Simulation summary

Task: estimate the optB88-vdW//rev-vdW-DF2 result for the reaction Al(N(CH3)2)I2* → AlI2* + N(CH3)2* on Al/Cu-terminated η2-CuAl(001) (axes b < c < a) (remark: this method puts whole depositions too far uphill).
Answer: reaction energy with each species adsorbed separately 0.47 eV

Task: estimate the optB88-vdW//rev-vdW-DF2 result for the reaction cyclo[CH2CH2CH2CH2CH2CH2]* → cyclo[CH2CH2CH2CH2CH2CH]* + H* on Al/Ru-terminated RuAl(110) (remark: not checked against measurements).
Answer: reaction energy with each species adsorbed separately 0.33 eV

Q: What does RPBE on r²SCAN geometries give for interstitial Be in amorphous Ti42Si8N50 (relaxation started from the biggest holes in the network, averaged over sites) (remark: the same calculation in r2SCAN missed its lab check; a learned potential made the glass; single hops understate the barrier to diffusion)?
A: The E_m of the easiest single hop is 0.93 eV and the E_sol at the saddle point of the easiest hop, referenced to bulk Be is 0.49 eV.

Q: What does DFT-PBEsol give for HfO2 (polar orthorhombic, No. 29) doped with Si and Ce on 3.12% and 3.12% of the cation sites respectively (fully relaxed Hf30SiCeO64 supercell, one special quasi-random structure)?
A: The ε_r^S (static, mean) is 23.6, the static dielectric constant along the long a axis at fixed strain is 20.5, the ε_22^S (static) is 26.0 and the ε_33^S (static, polar axis c) is 24.4.